Simulation summary

Compound  Symmetry  Case  Method  Remark  Result
ZnCN2  R-3m  -  hybrid DFT (HSE06)  -  theoretical lowest direct band-gap energy E_dir 4.749 eV; median optical transition energy E_med 8.524 eV
SnGe3STeSe2  Aem2, orthorhombic  -  DFT (PBEsol)  doubtful: the cells may differ in a second way, such as a distortion that only some of them made, so their differences needn't come from the stated change  total energy with respect to the Pm configuration with 62% unlike-atom pairs 11.67 meV per atom
ZnSnS2  Pmmm, orthorhombic  -  PET-OMat-S (machine-learned potential)  -  formation energy -0.41 eV/atom
Ba2IrO6  Fm-3m, cubic  -  r2SCAN+SOC  -  V/N 15.2 Å³/atom
Zr5Al2B3  R-3m, rhombohedral  -  DFT (r2SCAN)  -  formation energy -0.41 eV/atom
Li2RuBr6  R-3, rhombohedral  -  rev-vdW-DF2  -  net spin moment 0.22 μB/atom
Ag8Ga  I4/mmm, tetragonal  -  GFN1-xTB (tight binding)  -  V/N 18.7 Å³/atom
Hf2Ti2Al3  P6/mmm, hexagonal  uniaxial ε_[1-100] = +3%, ε⊥ = 0  SCAN+rVV10  -  electronic DOS in a window of about ±0.2 eV centered on the Fermi energy 0.472 states/eV per atom; E_strained − E_unstrained 11.24 meV per atom; σ (uniaxial, tension positive) 6.644 GPa
dry ice (carbon dioxide)  -  at a pressure of 1 GPa  HSEsol  -  theoretical lowest direct band-gap energy E_dir 8.595 eV
FeRh2S4  P-1, triclinic  uniaxial [001] strain of -1%  hybrid DFT (HSE06)  -  net spin moment 0.00 μB/atom
stibivanite-2M (Sb2VO5)  -  moments aligned ferromagnetically  LAK  -  net spin moment 0.12 μB/atom
Ti4Ru  R-3m, rhombohedral  -  SCAN  -  formation energy -0.39 eV/atom
Mg6Ni2Ag  P-3m1, trigonal  -  DFT (LDA)  doubtful: it includes the strain energy of another functional's geometry  formation energy -0.05 eV/atom
HfTiZr2Ta4Ge4  P4mm, tetragonal  uniaxial ε_[100] = +2%, ε⊥ = 0  PET-MAD-S 1.6 (machine-learned potential)  -  E_strained − E_unstrained 3.335 meV per atom; σ (uniaxial, tension positive) 2.927 GPa
Ag3CuSe2  R32, rhombohedral  under biaxial strain of -1% in the (11-20) plane  BEEF-vdW  -  electronic DOS in a window of about ±0.2 eV centered on the Fermi energy 0.065 states/eV per atom; E_strained − E_unstrained 1.070 meV per atom; mean in-plane stress σ∥ (positive = tensile) -0.733 GPa
PtZn8  I4/mmm, tetragonal  under biaxial strain of +2% in the (001) plane  MACE-MPA-0 (machine-learned potential)  -  E_strained − E_unstrained 3.626 meV per atom; mean in-plane stress σ∥ (positive = tensile) 1.910 GPa